compound; symmetry; system; functional; thermoelectric power (TEP) at 300 K with doping of 1e+18 per cubic centimetre [μV K⁻¹]; thermoelectric power (TEP) at 300 K with doping of 1e+19 per cubic centimetre [μV K⁻¹]; thermoelectric power (TEP) at 300 K with doping of 1e+20 per cubic centimetre [μV K⁻¹]; thermoelectric power (TEP) at 300 K with doping of 1e+21 per cubic centimetre [μV K⁻¹]
Ta2Zn3O8; C2/c; p-type carriers; HSE06 with spin–orbit coupling; 755; 556; 359; 167